Simulation summary

alpha-Al₂O₃, carbon-vacancy pair (C(O)–v(O)), q = -1, S = 1/2, approximately C1 symmetry
functional: r2SCAN on HSE06 geometries
net unpaired spin on all aluminum atoms combined: 0.57 electrons
net unpaired spin on all carbon atoms combined: 0.20 electrons
net unpaired spin on all oxygen atoms combined: 0.23 electrons